ordered In0.5Ga0.5P0.75As0.25, (11-20) surface slab, about 10 Å thick (on the ordered crystal's own axes), with N for the outermost As; HISS; calculated Eg^dir 2.245 eV
AlAg2BSe4 (100) surface (I-4, no. 82), 14.4 Å film; HSE03; calculated Eg^dir 1.496 eV
thallium gold iodide TlAuI6 (C2/m, no. 12), (100)-oriented surface, 14.4 Å film; GGA-PBEsol; calculated Eg^dir 0.581 eV
ordered AlP0.5As0.5 (Pca21, no. 29); r²SCAN; calculated Eg^dir 1.110 eV